First-principles data

ordered Cs0.25K0.75H (I4/mmm) was studied in r2SCAN, where its r2SCAN-calculated gap in the absence of spin-orbit effects equals 2.92 eV.

AgCeCl5 (C2/c) was studied in r2SCAN, where its r2SCAN-calculated gap in the absence of spin-orbit effects equals 0.94 eV.

Within r2SCAN, C4H6N2O (C2/c) is found to have a r2SCAN-calculated gap in the absence of spin-orbit effects of 4.86 eV.

C15H11ClO4 (P21) was studied in r2SCAN, where its r2SCAN-calculated gap in the absence of spin-orbit effects equals 2.92 eV.